First-principles data

We ran HSE06 on r²SCAN geometries on B substituting for C at the interstitial-type Frank partial in cubic C [No. 227] (Burgers vector 1/3⟨111⟩, line along ⟨110⟩, fault plane (111), core structure: 5/7 ring, with every atom fourfold, one defect per 10.1 Å of line) (remark: the same calculation in r2SCAN missed its lab check in Si) and found that its segregation energy to the dislocation with E_F at VBM + 0.15 eV, sign chosen so that positive means attraction is 2.10 eV and its segregation energy to the dislocation with E_F at VBM + 4.24 eV, sign chosen so that positive means attraction is 1.12 eV.
We ran r2SCAN on Si-site Sb impurity at the 90-degree Shockley partial dislocation in cubic Si [No. 227] (Burgers vector 1/6⟨112⟩, line along ⟨110⟩, glide plane (111), core structure: glide set, with the single-period reconstruction, one defect per 15.4 Å of line) (remark: this method missed its lab check) and found that its segregation energy to the dislocation with E_F at VBM + 0.08 eV, sign chosen so that positive means attraction is 0.30 eV and its segregation energy to the dislocation with E_F at VBM + 0.59 eV, sign chosen so that positive means attraction is 0.36 eV.
We ran r2SCAN on gallium on the aluminum sublattice at a threading screw dislocation with b = [0001] in hexagonal AlN [No. 186] (Burgers vector [0001], line along [0001], lowest core structure found, one defect per 10.0 Å of line) (remark: this method missed its lab check in Si) and found that its segregation energy to the dislocation with E_F at VBM + 1.18 eV, sign chosen so that positive means attraction is 0.29 eV and its segregation energy to the dislocation with E_F at VBM + 3.33 eV, sign chosen so that positive means attraction is 0.74 eV.
We ran r2SCAN on As substituting for Ga at the core of the As-core 30° Shockley partial of cubic GaAs [No. 216] (Burgers vector 1/6⟨112⟩, line along ⟨110⟩, glide plane (111), core structure: glide set, with its core atoms paired along the line, one defect per 16.0 Å of line) (remark: this method missed its lab check in Si) and found that its segregation energy to the dislocation with E_F at VBM + 0.1 eV, sign chosen so that positive means attraction is 0.35 eV and its segregation energy to the dislocation with E_F at VBM + 0.65 eV, sign chosen so that positive means attraction is 1.12 eV.
We ran r²SCAN on RPBE geometries on Sn on Co's site at the basal ⟨a⟩ edge dislocation in Co [P63/mmc] (Burgers vector 1/3⟨11-20⟩, line along ⟨1-100⟩, glide plane (0001), one defect per 8.7 Å of line) (remark: this method missed its lab check in other metals; this method wrongly puts fcc cobalt below hcp) and found that its dislocation binding energy E_b (E_b > 0 means attraction) is 0.38 eV.
We ran RPBE on PBEsol geometries on F_i at the 1/2⟨110⟩ 60° dislocation in cubic Cu [No. 225] (Burgers vector 1/2⟨110⟩, line along ⟨110⟩, glide plane (111), one defect per 7.6 Å of line) (remark: the same calculation in r2SCAN missed its lab check) and found that its dislocation binding energy E_b (E_b > 0 means attraction) is 1.00 eV.
When interstitial Si located at the Si core of a vacancy Frank partial dislocation in hexagonal SiC [No. 186] (4H polytype, Burgers vector 1/4[0001], line along ⟨11-20⟩, fault plane (0001), lowest core structure found, one defect per 12.3 Å of line) is calculated with HSE06 on r²SCAN geometries (remark: the same calculation in r2SCAN missed its lab check in Si; the core shifts or is rebuilt, so it depends on the defects' spacing), the defect–dislocation binding energy at midgap E_F, q = +1 at the core and q = +2 in the bulk, positive for attraction is 5.61 eV and the binding energy to the dislocation in charge state +2 (positive = attractive) is 5.32 eV.
We ran PBEsol on H_i at the 1/2⟨110⟩ 60° dislocation in cubic Al [No. 225] (Burgers vector 1/2⟨110⟩, line along ⟨110⟩, glide plane (111), one defect per 8.5 Å of line) (remark: the same calculation in r2SCAN missed its lab check) and found that its dislocation binding energy E_b (E_b > 0 means attraction) is 0.18 eV.
When the N vacancy at the threading screw dislocation (TSD) with b = c in hexagonal GaN [No. 186] (Burgers vector [0001], line along [0001], lowest core structure found, one defect per 10.4 Å of line) is calculated with r2SCAN (remark: this method missed its lab check in Si), the binding energy to the dislocation in charge state +1 (positive = attractive) is 3.02 eV.
When Cl_i at the 30° Shockley partial in cubic Ge [No. 227] (Burgers vector 1/6⟨112⟩, line along ⟨110⟩, glide plane (111), core structure: glide set, with its core atoms paired along the line, one defect per 16.1 Å of line) is calculated with r2SCAN (remark: this method missed its lab check in Si), the segregation energy to the dislocation with E_F at VBM + 0.09 eV, sign chosen so that positive means attraction is 2.11 eV and the segregation energy to the dislocation with E_F at VBM + 0.23 eV, sign chosen so that positive means attraction is 2.39 eV.
We ran PBEsol on In substituting for Ru at an ⟨a⟩-type edge dislocation on the prismatic plane in hexagonal Ru [No. 194] (Burgers vector 1/3⟨11-20⟩, line along [0001], glide plane (1-100), one defect per 8.5 Å of line) (remark: the same calculation in r2SCAN missed its lab check in other metals) and found that its dislocation binding energy E_b (E_b > 0 means attraction) is 2.09 eV.
When Al_Rh at the 60° 1/2⟨110⟩ dislocation in cubic Rh [No. 225] (Burgers vector 1/2⟨110⟩, line along ⟨110⟩, glide plane (111), one defect per 8.0 Å of line) is calculated with PBEsol (remark: the same calculation in r2SCAN missed its lab check in other metals), the dislocation binding energy E_b (E_b > 0 means attraction) is 0.24 eV.
We ran r²SCAN on PBEsol geometries on Mo_W at the 1/2⟨111⟩ edge dislocation in cubic W [No. 229] (Burgers vector 1/2⟨111⟩, line along ⟨112⟩, glide plane (110), one defect per 7.7 Å of line) (remark: this method missed its lab check) and found that its dislocation binding energy E_b (E_b > 0 means attraction) is 0.12 eV.
We ran PBEsol on Y_Ir at the 60° 1/2⟨110⟩ dislocation in cubic Ir [No. 225] (Burgers vector 1/2⟨110⟩, line along ⟨110⟩, glide plane (111), one defect per 8.1 Å of line) (remark: the same calculation in r2SCAN missed its lab check in other metals) and found that its dislocation binding energy E_b (E_b > 0 means attraction) is 1.81 eV.
We ran dielectric-dependent r²SCAN hybrid on r²SCAN geometries on zinc on the gallium sublattice at the Ga-core 90° Shockley partial dislocation in cubic GaP [No. 216] (Burgers vector 1/6⟨112⟩, line along ⟨110⟩, glide plane (111), core structure: glide set, with the double-period reconstruction, one defect per 15.4 Å of line) (remark: the same calculation in r2SCAN missed its lab check in Si; only the best place tried, as it's hardly bound or is repelled; includes the potential of a charged line, which depends on the cell) and found that its defect–dislocation binding energy at midgap E_F, q = +1 at the core and q = -1 in the bulk, positive for attraction is 0.01 eV.
When Ru on Ta's site at the 1/2⟨111⟩ screw dislocation in Ta [Im-3m] (Burgers vector 1/2⟨111⟩, line along ⟨111⟩, one defect per 8.5 Å of line) is calculated with RPBE on PBEsol geometries (remark: the same calculation in r2SCAN missed its lab check; only the best place tried, as it's hardly bound or is repelled), the dislocation binding energy E_b (E_b > 0 means attraction) is -0.02 eV.
We ran r²SCAN on PBEsol geometries on O interstitial at the 1/2⟨111⟩ screw dislocation in cubic Mo [No. 229] (Burgers vector 1/2⟨111⟩, line along ⟨111⟩, one defect per 8.1 Å of line) (remark: this method missed its lab check in other metals) and found that its dislocation binding energy E_b (E_b > 0 means attraction) is 1.72 eV.